Q: What does r2SCAN give for orthorhombic LuCu$_{4}$Al [Cmmm]?
A: The colour CIELAB (L*) is 84, the colour CIELAB (a*) is 3, the colour CIELAB (b*) is 21 and the colour CIELAB (C*) is 21.

Task: estimate the r2SCAN result for monoclinic Ba$_{5}$LaPd$_{4}$ [C2/m].
Answer: colour CIELAB (L*) 71, colour CIELAB (a*) 1, colour CIELAB (b*) 6 and colour CIELAB (C*) 6